DFT results

* an isolated pair of neutral Pd and Sb atoms, lowest electronic state found, head-on collision, by centre-of-mass energy: scalar-relativistic PBE0 (remark: not checked against measurements) closest-approach distance at 1000 eV 0.715 Å, closest-approach distance at 3000 eV 0.517 Å